Simulation summary

diamond cubic Si (Fd-3m), interstitial F, charge +1, C2 symmetry | HSE06 at r2SCAN's lattice | mean distance from F to 2 Si neighbours (for the defect's F, 64-site cell, one k-point): 1.742 Å
sinoite (disilicon dinitride oxide), F_O–F_O pair, charge 0, C1 symmetry | PBEsol at r2SCAN's lattice | mean distance from F to 2 Si neighbours (for the defect's F with the longer distance to its nearest Si): 1.796 Å | bond length F-Si (the shortest at the defect): 1.773 Å